Formula & Space group & System & observed & Method & Result \\
\hline
niobium tungsten molybdenum sulfide NbWMo$_{2}$S$_{8}$ & Imm2 & +0.5% biaxial strain in the (010) plane & - & PBE+D3(BJ) & calculated electronic band gap 0.00 eV \\
ferroelectric LiNbO3 & R3c & - & a = 5.148 Å (trigonal, single crystal), density 4.64 g/cm³ (298 K) & DFT (PBEsol) & lattice parameter a 5.132 Å; unit-cell edge length c 13.82 Å; density ρ 4.673 g/cc; mean nearest-neighbour distance 1.917 Å \\
rocksalt vanadium(II) oxide & Fm$\bar{3}$m & - & - & DFT-LDA & DOS(E$_{F}$) 1.089 states/eV per atom; avg. Fermi velocity v$_{F}$ 4.725 10⁵ m/s \\
mercury zinc telluride Hg$_{2}$ZnTe$_{3}$ & C2 & +1% biaxial strain in the (001) plane & - & DFT (PBE) & mean atomic volume 32.3 Å^3/atom \\